formula; symmetry; system; functional; remark; result
PbFe2ZrO6; R3; -; DFT-PBE; -; "mass density 6.840 g/cm^3; nearest-neighbor distance averaged over all atoms 2.029 Å; lattice parameter a 5.456 Å; c-axis length 14.30 Å; average nearest-neighbor distance at the 3-coordinate Pb site 2.477 Å"
NaMgAs; P4/nmm, no. 129; under 2 GPa pressure; DFT-PBEsol; doubtful; relative permittivity ε_r (electronic contribution, averaged over directions) 7.989
Ta3Nb5N8; Pm; at 16 GPa; DFT-PBEsol; -; volume 10.0 Å^3/atom
AgNO3; R3m; on the lattice of KNO3; DFT-PBE; without LO-TO splitting; highest Γ-point phonon frequency 1281 1/cm